Computed values

HSE06+D3(BJ) run on MgAu2F8 (No. 12), -4.5% biaxial strain in the (001) plane, other dimensions held finished: calculated lowest direct band-gap energy E_dir = 4.100 eV, strain energy = 29.52 meV/atom, average in-plane normal stress (+ tensile, − compressive) = -8.632 GPa